Simulation summary

Formula; Space group; System; experiment; Functional; Remark; Result
BaVN3; Cmcm; at 8 GPa; -; DFT-r2SCAN; -; lowest optical phonon at the zone centre (negative if imaginary) -398.0 cm⁻¹
BaAlAgGe₂; I4̄m2; at the lattice parameters of BaMgAgGe₂; -; DFT-PBEsol; -; resistivity times mean free path, ρλ (along c) 20.56 10⁻¹⁶ Ω m²
MgRuO₄; P2/c; -; -; DFT-r2SCAN; -; density of states within about 0.4 eV of the Fermi level 0.609 states/eV per atom
Ge5SSe2Te2; Cm; -; -; DFT-r2SCAN; doubtful; hole mass (harmonic mean over directions) 0.314 m_e
Pt₇Ag; Fm3̄m; at the lattice parameters of Pt₇Ni; -; DFT-r2SCAN; without LO-TO splitting; highest zone-center phonon 231 cm-1
TiAu₄; I4/m; +0.75% [100] uniaxial strain; -; DFT-PBEsol; -; "density of states within about 0.2 eV of the Fermi level 0.666 states/eV per atom; energy relative to the unstrained cell 0.234 meV/atom; uniaxial stress, positive in tension 0.735 GPa"
Pb₄SnS₃Se₂; Imm2; -2% biaxial strain parallel to (100); -; DFT-r2SCAN; -; "longest distance from Se to its first shell of neighbours 3.081 Å; strain normal to the (100) plane 1.533 %"
GaGeAs; R3̄m; -; -; DFT-HSE06; -; formation energy -0.22 eV/atom
BaIr₂P₂; I4/mmm; -; -; DFT-HSE06; -; calculated band gap 0.00 eV
fluorosulfonyl azide (N₃SO₂F); Cc; at 0.5 gigapascals; -; HSE06+D3(BJ); -; lowest optical phonon at the zone centre (negative if imaginary) 50.21 cm⁻¹
MgLa2Al; P4/mmm; -; -; mBEEF; -; formation energy -0.27 eV/atom
Hf₂CrMn₃; R3̄m; +0.75% [11̄00] uniaxial strain; -; DFT-PBEsol; -; "density of states within about 0.2 eV of the Fermi level 0.955 states/eV per atom; spin polarisation near the Fermi level 34.07 %; largest spin moment on one atom 0.973 μB; energy relative to the unstrained cell 0.430 meV/atom; uniaxial stress, positive in tension 1.386 GPa"
Ba₂CuSi; R3m; -; -; DFT (LDA); -; formation energy -0.27 eV/atom
YScV₂O₈; I4̄; (001)-plane biaxial strain: +1.5%, cell clamped out of plane; -; DFT-HSE06; -; calculated band gap 4.04 eV
W₂P; I4/mcm; -; -; DFT-HSE06; -; volume 14.0 Å³/atom
Al₄P₃As; P4̄m2; (001)-plane biaxial strain: +2%, cell clamped out of plane; -; DFT-PBEsol; -; lowest optical phonon at the zone centre (negative if imaginary) 96.77 cm⁻¹
WRh; Pmma; +2.4% biaxial strain parallel to (010); unstrained WRh (phase not stated): band gap 0 eV (a metal, no gap); HISS; -; calculated band gap 0.00 eV
B₂AsP; P4̄m2; 1/1 SL; -; r2SCAN+D3(BJ)-ATM; -; static dielectric constant 9.1
CdNi₂Ga; P4/mmm; at the lattice parameters of MgNi₂Ga; -; DFT-r2SCAN; -; "density of states within about 0.2 eV of the Fermi level 0.510 states/eV per atom; mean Fermi velocity 5.635 10⁵ m/s; Drude plasma energy (mean over directions) 6.626 eV; Drude plasma energy (in the basal plane) 6.808 eV; Drude plasma energy (along c) 6.247 eV; resistivity times mean free path, ρλ (mean over directions) 7.552 10⁻¹⁶ Ω m²"
Cd₄Zn₄S₇Se; P3m1; -; -; DFT-r2SCAN; -; formation energy -0.86 eV/atom
PtAgCu; P3m1; -; -; r2SCAN+D3(BJ); -; volume 14.4 Å³/atom
Ag₂HgSnS₄; I4̄2m; -; -; vdW-DF2; -; volume 27.9 Å³/atom
Ba₂Cu₃AgO₄; C2/m; +1% [010] uniaxial strain; -; DFT-PBEsol; -; volume 16.6 Å³/atom
NaTlSe₂S; Cm; -; -; DFT-HSE06; -; electron effective mass 0.34 m_e
Sc3SbSe2; Immm; at 0.5 GPa; -; DFT-PBEsol; -; density of states within about 0.2 eV of the Fermi level 0.508 states/eV per atom
Cd₃Zn₃S₂Te₄; P3m1; -; -; CAM-B3LYP; -; lowest optical phonon at the zone centre (negative if imaginary) 24.82 cm⁻¹
Ta₂ZrN₃; P6̄2c; -; -; LAK; -; formation energy -1.41 eV/atom
V₂CGe; R3̄m; -; -; DFT-HSE06; -; volume 11.8 Å³/atom
Sb₂S₂Se; R3̄m; at 3 gigapascals; -; SevenNet-0+D3(BJ) (machine-learned potential); -; volume 22.7 Å³/atom
ZrSn₃Te₈; R3̄m; -; -; DFT (LDA); without LO-TO splitting; highest zone-center phonon 192 cm-1
Ga2AsSb; Cm; -; -; DFT-r2SCAN; without LO-TO splitting; highest zone-center phonon 255 cm-1
zinc-blende gallium(III) arsenide; F4̄3m; +4.5% shear, axes [001] and [110]; -; AM05; -; "energy relative to the unstrained cell 8.021 meV/atom; shear stress 2.450 GPa"